| Crystal | Space group | Case | Functional | Result |
|---|---|---|---|---|
| ZrMnBe2B2 (zirconium manganese beryllium boride) | P-3m1 | (11-20) slab | r2SCAN | surface energy 2.5 J/m^2 |
| Sn5Te4 (tin telluride) | P-3m1 | - | r²SCAN+rVV10 | mass density 6.62 g cm⁻³; decomposition energy (negative if stable) 94 meV per atom; cohesive energy 3.20 eV per atom; DOS at EF 0.46 per eV per atom |
| Ru2SiO7 | C2/c | - | r²SCAN+rVV10 | mass density 5.28 g cm⁻³; decomposition energy (negative if stable) 71 meV per atom; cohesive energy 5.41 eV per atom |
| PbNdMgOsO6 | P21 | - | r2SCAN | compression modulus 153 GPa |
| TiMo2Be2C4 (titanium molybdenum beryllium carbide) | R-3m | - | r2SCAN | computed electronic band gap 0.0 eV |
| Ba2CuCoN2 (barium copper cobalt nitride) | P2_1/c | - | r2SCAN | mass density 5.62 g cm⁻³; decomposition energy (negative if stable) 6 meV per atom; cohesive energy 4.23 eV per atom |
| V3PdSb3 | P3112 | - | r²SCAN+rVV10 | decomposition energy (negative if stable) 30 meV per atom; DOS at EF 0.35 per eV per atom |
| needle-like strontium hafnium selenide | - | - | r²SCANh | net magnetic moment μ 0.0 μ_B/atom |